First-principles data

With DFT-HSE06, we obtain for the (100) tetragonal Ca1 O4 W1 surface (space group I4_1/amd) (t_film = 3.7 Å) an ionization energy of 8.51 eV.
Calculations on the (001) orthorhombic Se1 Te1 surface (space group P2_12_12_1) (t_film = 11.2 Å) with DFT (LDA) yield an ionization energy of 4.87 eV.